Calculated properties

compound; space group; method; result
cesium sodium rhodium fluoride Cs2NaRhF6; Fm-3m; HSE06 hybrid DFT; theoretical band gap E_g 4.43 eV
cesium calcium bromide Cs2CaBr4; I4/mmm; r2SCAN+rVV10; cell volume per atom 40.3 Å³ per atom
CaFe2O4-type BaHo2O4; -; r2SCAN, quasi-harmonic to first order; "r²SCAN orientation-averaged coefficient of linear thermal expansion at 300 K 9.3 ×10⁻⁶ K⁻¹; average linear thermal expansion coefficient from 300 to 1000 K calculated with r2SCAN 10.2 ×10⁻⁶ K⁻¹; r2SCAN Grüneisen parameter γ at 300 K 1.54; constant-volume thermal pressure coefficient at 300 K from the r2SCAN functional 3.54 MPa/K"
thallium lead molybdenum oxide Tl2PbMo2O8; R-3m; r2SCAN meta-GGA; "hole effective mass in the heaviest direction 3.86 m_e; vertical energy spacing from the valence band edge to the next band below 0.88 eV; minimum energy separation to the next conduction band for states near the CBM 0.00 eV; minimum splitting between the top two valence bands near the VBM 0.16 eV"